Relaxed structures from a DFT study of randomly placed Sn atoms on Mo sites in Mo (Im-3m); 12.0 per 100 lattice sites

They can include metastable forms, forms that only their symmetry keeps from distorting, and reference structures, such as a clean host or a free molecule. Many lattices were held, and may come from another functional. Learned potentials proposed many of the starting structures, and made any amorphous part.

A periodic cell (176 Mo and 24 Sn atoms), relaxed in PBEsol with the lattice free:
200
Lattice="-3.1687 -6.3094 -12.6402 3.1635 -12.6104 6.3173 -14.2041 -1.5749 4.7252" pbc="T T T"
Mo -3.219 -6.345 -12.569
Mo -4.768 -7.872 -11.078
Mo -3.245 -9.491 -9.518
Mo -6.339 -9.436 -9.459
Mo -6.361 -6.286 -9.482
Mo -3.314 -6.301 -9.445
Sn -1.652 -14.262 -7.945
Mo -7.788 -11.017 -7.895
Mo -4.745 -11.038 -7.883
Mo -1.616 -10.995 -7.946
Mo -14.14 -7.947 -7.884
Mo -4.748 -7.898 -7.931
Sn -1.671 -7.914 -7.916
Mo -11.091 -7.818 -7.937
Mo -7.842 -7.823 -7.943
Mo -4.781 -4.74 -7.906
Mo -6.369 -15.809 -6.274
Sn -12.626 -12.59 -6.317
Mo -9.503 -12.611 -6.346
Mo -6.352 -12.56 -6.276
Mo -3.209 -12.56 -6.252
Mo -12.596 -9.469 -6.331
Mo -3.273 -9.494 -6.29
Mo -15.778 -9.439 -6.308
Sn -9.462 -9.447 -6.341
Mo -6.36 -9.449 -6.306
Mo -12.637 -6.33 -6.338
Mo -9.496 -6.331 -6.332
Mo -6.34 -6.304 -6.346
Mo -3.241 -6.237 -6.283
Mo -3.214 -15.84 -6.23
Mo -1.654 -14.238 -4.759
Mo -14.24 -11.011 -4.763
Mo -1.552 -7.964 -4.785
Mo -4.779 -7.929 -4.806
Mo -7.868 -4.783 -4.801
Mo -4.8 -4.715 -4.802
Mo -1.6 -4.616 -4.783
Mo -7.766 -17.391 -4.708
Mo -4.701 -17.346 -4.721
Mo -1.579 -17.339 -4.711
Mo -14.219 -14.191 -4.712
Mo -4.746 -14.191 -4.739
Mo -11.042 -14.131 -4.679
Mo -7.799 -14.108 -4.719
Mo -7.855 -11.054 -4.693
Mo -11.026 -11.007 -4.653
Mo -4.759 -11.044 -4.732
Mo -1.678 -11.012 -4.746
Mo -14.115 -7.89 -4.726
Mo -11.073 -7.839 -4.726
Mo -7.858 -7.85 -4.695
Mo -9.479 -18.933 -3.179
Mo -6.322 -18.931 -3.182
Mo -12.552 -15.805 -3.194
Mo -12.558 -12.591 -3.228
Sn 0.002 -12.621 -3.153
Mo -12.576 -9.481 -3.185
Mo -9.445 -9.444 -3.2
Mo -3.191 -9.446 -3.175
Mo -15.843 -6.258 -3.249
Mo -6.3 -6.301 -3.176
Sn -3.152 -6.31 -3.209
Mo -12.554 -6.237 -3.204
Mo -6.351 -3.16 -3.165
Mo -3.227 -3.215 -3.2
Sn -9.433 -15.78 -3.119
Mo -6.318 -15.766 -3.127
Mo -3.201 -15.768 -3.135
Mo -0.085 -15.691 -3.105
Mo -9.428 -12.622 -3.142
Mo -6.293 -12.605 -3.15
Mo -3.186 -12.59 -3.132
Mo -6.317 -9.465 -3.149
Mo -0.086 -9.545 -3.139
Mo -9.424 -6.294 -3.149
Mo -10.972 -7.867 -1.653
Mo -4.729 -17.331 -1.591
Mo -1.676 -14.262 -1.579
Sn -14.149 -14.152 -1.592
Mo -4.744 -14.192 -1.618
Mo -14.234 -11.15 -1.618
Mo -10.956 -11.088 -1.626
Mo -4.75 -11.056 -1.603
Mo -7.867 -11.032 -1.581
Mo -1.667 -10.987 -1.599
Mo -4.798 -7.957 -1.604
Mo -7.891 -7.895 -1.603
Mo -1.494 -7.922 -1.576
Sn -14.197 -7.742 -1.622
Mo -11.078 -4.768 -1.566
Mo -7.856 -4.805 -1.575
Mo -14.21 -4.705 -1.593
Mo -4.816 -4.671 -1.605
Mo -1.499 -4.642 -1.569
Sn -1.608 -1.589 -1.587
Mo -7.816 -17.375 -1.535
Mo -14.252 -17.303 -1.529
Mo -10.99 -17.347 -1.497
Mo -11.076 -14.155 -1.544
Mo -7.831 -14.131 -1.542
Sn -12.603 -9.553 -0.052
Mo -9.437 -9.471 -0.073
Mo -12.531 -15.827 0.012
Mo -9.425 -15.764 -0.025
Mo -6.281 -15.78 -0.001
Mo -3.164 -15.785 -0.025
Mo -0.025 -15.731 -0.012
Mo -9.429 -12.61 -0.002
Mo -6.31 -12.606 -0.024
Mo -3.183 -12.604 0.013
Sn 0.004 -12.611 0.028
Mo -12.515 -12.539 -0.013
Mo -6.327 -9.48 -0.02
Mo -0.059 -9.514 0.031
Mo -3.185 -9.447 -0.032
Mo -9.445 -6.302 0.006
Mo -6.298 -6.323 -0.008
Sn -3.172 -6.294 0.026
Mo -0.095 -6.269 0.016
Mo -12.581 -6.227 0.022
Mo -9.458 -3.153 -0.035
Mo -6.322 -3.149 0.002
Sn -12.64 -18.926 0.067
Mo -3.215 -3.177 0.058
Mo 0.009 -3.19 0.052
Mo -4.746 -14.192 1.441
Mo -7.914 -17.374 1.532
Mo -7.937 -14.158 1.532
Mo -7.867 -11.06 1.548
Mo -4.78 -11.029 1.496
Mo -7.874 -7.97 1.462
Mo -11.083 -7.872 1.452
Mo -14.323 -7.816 1.519
Mo -14.161 -4.746 1.542
Mo -11.105 -4.681 1.509
Mo -7.904 -4.657 1.469
Mo -10.998 -17.3 1.628
Mo -1.571 -14.289 1.57
Mo -11.048 -14.216 1.56
Mo 1.638 -14.211 1.625
Mo -10.937 -11.112 1.57
Mo -1.599 -10.961 1.555
Mo -4.739 -7.989 1.57
Mo -1.532 -7.904 1.612
Mo -1.53 -4.678 1.624
Mo -4.743 -4.61 1.572
Mo -7.832 -1.616 1.64
Mo -4.732 -1.549 1.594
Mo -9.42 -15.754 3.119
Sn -6.297 -15.761 3.142
Mo -12.56 -12.584 3.115
Mo -9.4 -12.639 3.116
Mo -6.276 -12.61 3.143
Sn -3.146 -12.635 3.145
Mo -0.073 -12.623 3.11
Mo -0.05 -9.556 3.1
Mo -3.209 -9.532 3.106
Sn -12.698 -9.417 3.121
Mo -9.428 -9.414 3.086
Sn -9.539 -6.318 3.08
Sn -6.282 -6.294 3.141
Mo -3.214 -6.273 3.097
Mo -0.036 -6.234 3.086
Mo -9.495 -3.17 3.138
Mo -12.526 -15.822 3.175
Mo -6.314 -9.455 3.159
Mo -12.607 -6.29 3.162
Mo -12.664 -3.145 3.161
Mo -6.319 -3.147 3.173
Mo -7.953 -11.047 4.639
Mo -11.069 -14.211 4.702
Mo -7.999 -14.215 4.72
Mo -4.719 -11.007 4.682
Mo -7.934 -7.93 4.656
Sn -1.637 -7.89 4.727
Mo -4.601 -7.85 4.742
Mo -11.152 -4.658 4.709
Mo -7.936 -4.63 4.671
Mo -4.638 -14.276 4.793
Mo -1.501 -14.2 4.803
Sn -10.968 -11.06 4.782
Mo -1.525 -10.996 4.772
Mo 1.617 -11.047 4.782
Mo -11.131 -7.919 4.788
Mo -9.458 -15.75 6.285
Sn -6.3 -12.664 6.309
Mo -3.164 -12.623 6.322
Mo -9.378 -9.411 6.338
Sn -6.284 -9.392 6.274
Mo -12.604 -6.282 6.313
Mo -12.589 -12.612 6.391
Mo -9.381 -12.646 6.37
Mo -0.065 -12.596 6.365
Mo -12.625 -9.414 6.369
Mo -11.063 -14.204 7.796
Mo -11.075 -11.044 7.787
Mo -7.872 -14.301 7.915
Mo -7.924 -10.989 7.854
Sn -9.466 -12.613 9.457

A periodic cell (176 Mo and 24 Sn atoms), relaxed in PBEsol with the lattice free:
200
Lattice="0.0036 -6.3056 -12.6204 -12.6363 -6.3093 3.1606 -6.3293 12.6399 -6.3227" pbc="T T T"
Sn -7.876 4.732 -17.367
Mo -15.795 0.022 -15.773
Mo -3.176 0.015 -15.779
Mo -6.241 3.12 -15.761
Mo -12.653 3.161 -15.785
Mo -6.275 6.358 -15.753
Mo -12.675 0.036 -15.702
Mo -9.46 0.054 -15.74
Mo -9.512 3.144 -15.718
Mo -7.894 4.736 -14.32
Mo -11.077 -1.573 -14.197
Mo -17.427 -1.528 -14.243
Mo -14.214 -1.517 -14.227
Mo -7.944 -1.521 -14.164
Mo -4.699 -1.527 -14.175
Mo -7.852 1.542 -14.215
Mo -4.774 1.546 -14.186
Mo -17.412 1.552 -14.169
Mo -11.105 1.563 -14.236
Mo -11.106 4.789 -14.23
Mo -14.19 1.558 -14.148
Mo -3.11 -3.153 -12.659
Mo -6.326 -3.135 -12.667
Mo -3.195 -0.041 -12.66
Mo -9.468 -6.255 -12.583
Mo -12.7 -6.232 -12.572
Sn -15.8 -3.143 -12.622
Mo -12.697 -3.117 -12.614
Mo -9.542 -3.113 -12.602
Mo -15.786 -0.003 -12.628
Mo -12.647 0.013 -12.612
Mo -9.478 0.047 -12.641
Mo -6.315 0.025 -12.643
Mo -12.635 3.148 -12.648
Mo -15.79 3.158 -12.648
Sn -9.479 3.173 -12.633
Mo -6.348 3.191 -12.621
Mo -9.408 6.232 -12.568
Sn -6.329 6.339 -12.625
Mo -8.02 -4.756 -11.113
Mo -11.124 -4.746 -11.089
Mo -4.633 -4.723 -11.057
Mo -1.553 -4.727 -11.07
Mo -1.596 -1.602 -11.056
Mo -11.105 -1.525 -11.114
Mo -7.95 -1.481 -11.136
Mo -4.738 -1.526 -11.125
Mo -17.351 1.649 -11.082
Mo -14.236 1.591 -11.063
Mo -4.717 1.591 -11.075
Mo -14.237 -7.888 -11.023
Mo -7.831 -7.881 -10.969
Mo -4.659 -7.919 -11.006
Mo -11.142 -7.835 -11.03
Mo -14.204 -4.763 -10.99
Mo -17.362 -1.54 -11.038
Mo -14.184 -1.517 -10.999
Mo -11.11 1.547 -11.023
Mo -7.832 1.56 -11.035
Mo -14.264 4.711 -11.044
Mo -7.861 4.727 -10.971
Mo -4.687 4.719 -11.004
Mo -11.105 4.756 -10.997
Mo -7.913 7.951 -11.003
Sn -6.402 -3.164 -9.607
Mo -3.105 -3.197 -9.601
Mo -12.672 3.09 -9.571
Mo -12.615 -9.459 -9.46
Mo -12.619 -6.366 -9.516
Mo -6.35 -6.361 -9.519
Mo -3.138 -6.33 -9.49
Mo -15.887 -3.152 -9.541
Mo -12.544 -3.141 -9.529
Sn -9.545 -3.126 -9.458
Mo -9.499 -0.008 -9.488
Mo -3.219 0.023 -9.495
Mo -15.874 0.054 -9.513
Mo -12.623 0.055 -9.515
Mo -6.344 0.065 -9.54
Mo -15.829 3.137 -9.523
Mo -9.43 3.106 -9.541
Mo -6.31 3.182 -9.46
Mo -6.282 6.34 -9.485
Mo -12.645 6.356 -9.549
Mo -9.416 6.357 -9.484
Mo -6.339 9.5 -9.472
Sn -9.478 -9.473 -9.408
Mo -9.499 -6.319 -9.439
Mo -18.905 3.129 -9.426
Mo -3.226 3.193 -9.41
Mo -4.698 1.7 -7.963
Sn -11.07 4.686 -7.983
Mo -11.104 -4.774 -7.855
Sn -14.209 -4.741 -7.893
Mo -1.592 -4.673 -7.929
Sn -1.532 -1.585 -7.89
Sn -14.231 -1.524 -7.908
Mo -11.14 -1.491 -7.869
Mo -7.931 -1.474 -7.888
Mo -14.235 1.611 -7.9
Mo -11.075 1.615 -7.9
Mo -7.944 1.673 -7.944
Mo -17.369 4.734 -7.879
Sn -14.268 4.742 -7.887
Mo -7.834 4.744 -7.938
Mo -4.741 4.777 -7.888
Mo -10.984 7.868 -7.916
Mo -7.781 7.974 -7.938
Mo -11.1 -7.864 -7.841
Mo -7.865 -7.864 -7.809
Mo -7.918 -4.794 -7.847
Sn -4.667 -4.816 -7.829
Sn -4.695 -1.565 -7.844
Mo -17.343 1.637 -7.842
Mo -12.589 -9.505 -6.36
Mo -9.522 -3.193 -6.379
Mo -9.547 0.069 -6.392
Mo -6.266 9.467 -6.37
Mo -6.343 -6.39 -6.296
Mo -12.552 -6.318 -6.312
Mo -9.464 -6.338 -6.314
Mo -12.606 0.042 -6.273
Mo -15.816 0.064 -6.256
Sn -6.307 0.219 -6.304
Mo -12.695 3.067 -6.289
Mo -9.426 3.11 -6.343
Mo -15.873 3.163 -6.25
Mo -6.273 3.212 -6.314
Mo -3.129 3.205 -6.31
Mo -6.315 6.337 -6.329
Mo -15.856 6.358 -6.265
Sn -9.342 6.429 -6.308
Mo -9.521 9.45 -6.341
Mo -6.338 -3.208 -6.194
Mo -3.097 -3.187 -6.195
Mo -12.597 -3.119 -6.233
Mo -3.109 0.11 -6.212
Mo -12.679 6.42 -6.25
Mo -7.886 -4.872 -4.791
Mo -11.102 -4.811 -4.797
Mo -4.677 -4.782 -4.773
Mo -14.242 -1.548 -4.756
Mo -11.114 -1.508 -4.781
Sn -7.979 -1.486 -4.777
Mo -4.676 4.786 -4.785
Mo -4.759 7.86 -4.795
Mo -11.071 -7.912 -4.722
Mo -14.207 -4.727 -4.734
Mo -1.544 -1.567 -4.721
Mo -4.654 -1.535 -4.716
Mo -17.353 1.605 -4.731
Mo -14.25 1.596 -4.732
Mo -11.121 1.637 -4.721
Mo -8.033 1.639 -4.732
Mo -4.606 1.643 -4.738
Mo -17.366 4.728 -4.737
Mo -14.228 4.724 -4.731
Sn -11.123 4.702 -4.659
Mo -7.898 4.796 -4.719
Mo -14.139 7.811 -4.699
Mo -11.072 7.933 -4.717
Mo -7.83 8.009 -4.677
Mo -9.528 -6.321 -3.2
Sn -9.552 -3.321 -3.188
Mo -12.683 -3.167 -3.175
Mo -15.832 0.013 -3.155
Mo -12.737 0.069 -3.197
Mo -9.555 0.116 -3.177
Sn -6.319 3.164 -3.152
Mo -3.161 3.18 -3.164
Mo -12.613 -6.282 -3.082
Sn -6.253 -3.215 -3.11
Mo -3.147 -3.142 -3.139
Mo -3.104 0.001 -3.134
Mo -6.258 0.074 -3.102
Mo -12.704 3.126 -3.087
Mo -15.807 3.168 -3.139
Mo -9.459 3.176 -3.085
Mo -6.324 6.284 -3.149
Mo -7.973 -1.51 -1.666
Mo -14.215 -4.719 -1.569
Mo -14.213 -1.569 -1.6
Mo -4.631 -1.58 -1.577
Mo -1.539 -1.563 -1.592
Sn -11.174 -1.478 -1.571
Mo -14.213 1.555 -1.605
Mo -11.103 1.592 -1.569
Mo -8.029 1.612 -1.579
Mo -4.627 1.599 -1.584
Mo -1.579 1.589 -1.594
Mo -7.869 -4.864 -1.527
Mo -11.152 -4.834 -1.536
Mo -12.642 -6.33 0.019
Mo -12.72 -3.166 0.041
Mo -6.325 -3.123 -0.002
Sn -6.312 0.005 -0.026
Mo -3.181 0.012 -0.04
Sn -9.418 -3.212 0.057
Mo -11.13 -4.818 1.605
Mo -12.61 -6.275 3.122

A periodic cell (176 Mo and 24 Sn atoms), relaxed in PBEsol with the lattice free:
200
Lattice="0.0052 12.6319 6.3254 0.0169 6.3139 -12.6464 -15.7835 -0.0136 0.0143" pbc="T T T"
Mo -3.093 6.371 -12.577
Sn -8.009 7.771 -11.084
Mo -4.634 7.849 -11.054
Sn -14.252 7.94 -11.026
Mo -10.998 7.876 -11.013
Mo -1.552 7.907 -11.049
Mo -12.643 6.247 -9.465
Mo -0.047 6.32 -9.454
Mo -3.121 9.432 -9.516
Mo -12.626 9.533 -9.483
Mo -9.447 9.533 -9.476
Mo -9.477 6.211 -9.446
Mo -6.271 6.27 -9.426
Mo -3.134 6.32 -9.445
Sn -6.309 9.472 -9.44
Mo -0.054 9.53 -9.445
Mo -14.246 10.965 -7.961
Mo -11.039 4.738 -7.88
Mo -7.864 4.711 -7.871
Mo -14.154 4.778 -7.919
Mo -4.736 4.755 -7.893
Mo -1.608 4.785 -7.929
Mo -4.69 7.85 -7.851
Mo -14.16 7.869 -7.911
Sn -11.035 7.874 -7.882
Mo -1.548 7.913 -7.888
Mo -11.034 10.881 -7.949
Mo -1.584 11.057 -7.912
Sn -1.553 14.095 -7.917
Mo -14.189 14.166 -7.894
Mo -4.723 14.195 -7.909
Mo -11.02 14.25 -7.885
Mo -7.943 7.83 -7.828
Mo -7.854 11.071 -7.767
Sn -4.655 11.161 -7.827
Sn -7.799 14.243 -7.835
Mo -3.073 3.191 -6.381
Mo -15.726 6.265 -6.359
Mo -15.704 9.478 -6.366
Sn -12.594 12.487 -6.412
Mo -12.629 15.887 -6.399
Mo -12.681 3.183 -6.251
Mo -9.454 3.187 -6.263
Mo -6.336 3.216 -6.342
Mo -12.648 6.292 -6.251
Mo -6.31 6.306 -6.298
Mo -3.178 6.298 -6.327
Mo -6.319 9.427 -6.265
Mo -12.643 9.475 -6.262
Mo -3.128 9.48 -6.305
Mo -15.754 12.5 -6.303
Mo -9.462 12.539 -6.315
Mo -9.415 15.872 -6.299
Mo -0.023 15.856 -6.324
Mo -9.416 6.272 -6.243
Mo -9.412 9.46 -6.236
Mo -6.233 15.802 -6.178
Mo -6.296 12.62 -6.149
Mo -3.118 12.652 -6.143
Sn -3.111 15.757 -6.135
Mo -4.779 4.683 -4.786
Mo -1.532 4.749 -4.758
Mo -4.783 7.892 -4.758
Sn -1.478 7.945 -4.778
Mo -11.03 4.717 -4.723
Mo -14.135 4.751 -4.693
Mo -7.906 4.756 -4.749
Mo -14.195 7.88 -4.734
Mo -11.048 7.869 -4.741
Mo -7.891 7.89 -4.722
Mo -14.217 10.995 -4.692
Mo -10.977 10.974 -4.706
Mo -7.864 11.034 -4.678
Mo -4.728 11.037 -4.723
Mo -1.563 11.007 -4.721
Sn -14.266 14.246 -4.683
Mo -7.877 14.216 -4.723
Sn -10.955 14.253 -4.712
Mo -14.214 17.318 -4.684
Mo -10.998 17.283 -4.712
Mo -7.873 17.368 -4.692
Mo -1.532 17.434 -4.668
Mo -1.496 14.129 -4.636
Mo -4.75 14.163 -4.599
Mo -4.762 17.402 -4.625
Mo -15.748 3.114 -3.164
Mo -12.614 3.161 -3.161
Mo -9.516 3.17 -3.167
Sn -3.13 6.247 -3.172
Mo -6.38 6.272 -3.207
Mo -6.388 9.523 -3.175
Mo -6.385 3.177 -3.126
Mo -3.088 3.225 -3.132
Mo -15.72 6.262 -3.11
Mo -12.621 6.299 -3.14
Mo -9.485 6.301 -3.141
Mo -12.6 9.406 -3.129
Mo -9.477 9.43 -3.146
Mo -15.685 9.498 -3.109
Mo -3.137 9.538 -3.116
Mo -12.643 12.482 -3.118
Mo -9.359 12.535 -3.127
Mo -6.277 12.642 -3.103
Mo -3.155 12.635 -3.104
Mo -0.025 12.584 -3.086
Mo -12.629 15.847 -3.129
Mo -9.346 15.847 -3.109
Mo -6.285 15.784 -3.101
Mo -3.155 15.807 -3.127
Mo -0.029 15.859 -3.065
Mo -11.052 1.604 -1.658
Mo -7.962 4.761 -1.656
Mo -14.245 1.62 -1.604
Mo -8.035 1.555 -1.575
Mo -4.63 1.574 -1.618
Mo -1.564 1.597 -1.575
Mo -11.068 4.735 -1.607
Mo -4.716 4.739 -1.589
Mo -14.18 4.752 -1.576
Mo -14.157 7.878 -1.582
Mo -11.039 7.891 -1.605
Mo -7.907 7.893 -1.585
Sn -4.853 7.906 -1.57
Mo -1.457 7.887 -1.576
Mo -14.175 11.015 -1.573
Mo -11.043 11.028 -1.561
Mo -7.905 11.038 -1.579
Mo -4.763 11.106 -1.613
Mo -1.513 11.104 -1.609
Mo -14.132 14.149 -1.6
Mo -7.903 14.186 -1.585
Mo -1.598 14.162 -1.588
Mo -1.509 4.684 -1.537
Sn -11.04 14.202 -1.532
Mo -4.746 14.233 -1.539
Mo -12.599 3.185 -0.062
Mo -9.513 3.171 -0.062
Sn -6.283 3.16 -0.088
Mo -3.153 3.153 -0.003
Mo -0.067 3.205 -0.048
Mo -15.751 6.301 -0.005
Mo -12.635 6.31 -0.009
Mo -9.512 6.309 0.001
Mo -6.375 6.275 0.009
Mo -3.131 6.265 -0.011
Mo -12.613 9.446 -0.014
Mo -15.737 9.497 0.021
Mo -9.483 9.46 -0.015
Mo -6.392 9.504 0.049
Sn -3.077 9.53 0.044
Mo -9.445 12.561 0.044
Mo -6.347 12.625 -0.027
Mo -3.093 12.6 -0.031
Mo -15.743 12.666 0.021
Sn -15.743 15.773 -0.006
Mo -12.635 12.566 0.063
Mo -11.128 4.696 1.501
Mo -7.946 4.736 1.491
Mo -14.144 7.821 1.525
Mo -11.083 7.915 1.525
Mo -7.881 7.919 1.522
Mo -7.954 11.017 1.55
Mo -14.118 11.084 1.531
Mo -7.962 14.283 1.532
Sn -4.664 14.276 1.534
Mo -14.226 4.696 1.557
Mo -1.572 4.731 1.57
Mo -4.67 4.774 1.572
Mo -1.54 7.796 1.554
Mo -4.765 7.887 1.581
Mo -11.042 11.021 1.575
Mo -4.748 11.097 1.601
Mo -1.506 11.181 1.554
Mo -14.161 14.17 1.626
Mo -11.049 14.183 1.557
Mo -1.582 14.212 1.63
Mo -3.142 6.298 3.04
Mo -3.109 9.45 3.044
Mo -15.708 6.257 3.098
Mo -12.598 6.303 3.135
Sn -9.522 6.261 3.126
Mo -6.294 6.341 3.082
Sn -15.732 9.496 3.091
Mo -12.649 9.471 3.123
Mo -9.519 9.48 3.111
Mo -6.295 9.454 3.087
Mo -9.487 12.631 3.145
Sn -6.442 12.667 3.146
Mo -15.751 12.626 3.169
Mo -12.606 12.632 3.173
Mo -3.062 12.691 3.173
Mo -11.007 11.006 4.668
Sn -4.684 11.031 4.731
Mo -14.194 11.053 4.717
Mo -7.915 10.977 4.792
Mo -1.575 11.117 4.759
Sn -12.577 12.585 6.301
Mo -9.573 12.56 6.277
Mo -6.327 12.636 6.297
Mo -0.032 12.629 6.265
